DFT results

crystal  case  method  remark  stable charge with the Fermi level at the VBM of amorphous InGaZnO4 [e]  stable charge with the Fermi level at the CBM of amorphous InGaZnO4 [e]
N substituting for O, with H added, near the a-Al2O3/a-InGaZnO4 interface  0.6 Å from interface 2 on the amorphous InGaZnO4 side  DFT-r2SCAN  one site in one model; shallow levels aren't counted; the passivant doesn't stay bonded at the defect; includes a wider rearrangement of the stack; a more oxidized form may be more stable  6  0.00
interstitial oxygen near the interface between amorphous HfO2 and the underlying amorphous InGaZnO4  located 6.9 Å from interface 2 within a-InGaZnO4, at q = 0 bonded to 1 In + 1 O + 1 Zn, at q = -2 bonded to 1 Ga + 3 Zn  TASK  one site in one model; shallow levels aren't counted; includes a wider rearrangement of the stack; the defect moves or rebonds away from this site; its depth differs with its charge  0.00  -2
defect complex V_O + 2 H near the heterointerface of an amorphous SiO2 film on amorphous InGaZnO4  5.6 Å from interface 2 on the amorphous SiO2 side  TASK  one site in one model; shallow levels aren't counted; the passivant doesn't stay bonded at the defect; includes a wider rearrangement of the stack; its depth differs with its charge  4  0.00